Calculated properties

* β-gallia [C2/m, monoclinic], (V<sub>Ga</sub> + F<sub>O</sub>) complex, Ga site: 4-fold O coordination, mean distance 1.84 Å, O site: 3-fold Ga coordination, mean distance 1.91 Å, net moment 3 μB (q = +1) and 2 μB (q = 0), metastable geometry for q = 0: r²SCAN (remark: the spin is unsure; from an extrapolated curve; such barriers missed their lab check, and real ones can be far lower) Marcus electron-capture barrier, q = +1 0.86 eV
* In-Zn-O in the amorphous phase (In:Zn at. ratio 1:1), O atom (bonded to 3 In and 1 Zn; to 4 In and 1 Zn without the defect; 3.30 Å from the defect) at an O vacancy (charge 0; the missing O was bonded to 3 In; nearest metals In at 2.0 Å, In at 2.3 Å, In at 2.6 Å, Zn at 3.2 Å and Zn at 3.3 Å): r²SCAN (remark: such values missed their lab check; a learned potential made the glass; it may ionize in a larger cell) ¹⁷O quadrupole coupling constant (C_Q) -2.30 MHz, η (EFG) 0.29